Calculated properties

We ran r²SCAN on TiTa₃Mn₈ (space group P3m1) and found that its enthalpy of formation is -0.10 eV/atom.
We ran r²SCAN+rVV10 on C₆H₁₅Cu₆NS₅ (space group P-1) and found that its density-of-states mass of conduction electrons is 1.1 m_0, its 300 K effective density of conduction-band states NC is 2.9e+19 cm^-3, its gap to the next-higher conduction band is 0.90 eV, its hole eff. mass is 3.5 m_0, its mh* (DOS) is 4.9 m_0 and its valence band effective density of states Nv at 300 K is 2.7e+20 cm^-3.
We ran r²SCAN on La2Zn2O5 (space group Pnma) and found that its O 2p orbital occupancy per atom is 5.0 and its occupied O 2p band centre relative to the VBM is -3.18 eV.
When Ba₃Fe₃NbSi₂O₁₄ (space group P321) is calculated with r²SCAN+U, the valence band effective density of states Nv at 300 K is 1.2e+20 cm^-3, the energy separation to the next valence band of the same spin is 0.07 eV and the energy offset to the valence-band maximum of the other spin channel is 0.24 eV.